First-principles data

[HSE06 ΔSCF] SiO2/Si3N4, N atom (bonded to 3 Si at 1.66 to 1.84 Å; 2.8 Å from the defect's centre; 0.9 Å into the amorphous Si3N4 from the interface) at an O vacancy (charge -2; 0.4 Å into the amorphous SiO2 from the interface) in a stack (remark: atoms' shifts narrowly missed their lab check; one small model of the interface; the carrier is trapped on other atoms nearby): core-level N 1s binding-energy shift (relative to the mean line inside the amorphous Si3N4 without the defect) = -2.08 eV
[PBEsol ΔSCF on r2SCAN+rVV10 geometries] pristine monoclinic HfO2(-111), N atom (in C8H24N4Ta; bonded to 2 C and Ta; N-C 1.46 Å, N-Ta 1.99 Å) of the adsorbed product of the step Ta(NMe2)5 → Ta(NMe2)4* + NMe2*, adsorption density 0.76 nm⁻² (remark: not checked against measurements; the product may have lower forms): core-level N 1s binding-energy shift (relative to N bonded to 2 C and Ta in gaseous Ta(NMe2)5, a mean over 5 such atoms) = 0.90 eV
[r2SCAN ΔSCF on r2SCAN+rVV10 geometries] clean AlN(10-10) surface, N atom (in C6H16NSi; bonded to 2 C and Si, and to Al of the surface) of reacted SiH3(NiPr2) (split into C6H16NSi (on Al and N) and H (on Al)), adsorption density 1.08 nm⁻² (remark: not checked against measurements; other products may be lower): core-level N 1s binding-energy shift (relative to N bonded to 2 C and Si in gaseous SiH3(NiPr2)) = 0.97 eV, initial-state part of the N 1s shift (relative to N bonded to 2 C and Si in gaseous SiH3(NiPr2)) = 2.47 eV, final-state (screening) part of the N 1s shift (relative to N bonded to 2 C and Si in gaseous SiH3(NiPr2)) = -1.50 eV
[PBEsol ΔSCF on r2SCAN+rVV10 geometries] CH3-terminated amorphous SiO2 (4.1 Si-CH3 nm⁻²), N atom (bonded to O and Si of the surface) of adsorbed atomic N, adsorption density 0.69 nm⁻² (remark: not checked against measurements; one small patch, and a learned potential made the glass; at best metastable, as a reacted form is lower; a bond of the surface opens; less sure, as electrons probably drifted into a level that the hole pulls down; about the mean of a spin-split line): core-level N 1s binding-energy shift (relative to N bonded to 3 H in gaseous NH3) = -1.18 eV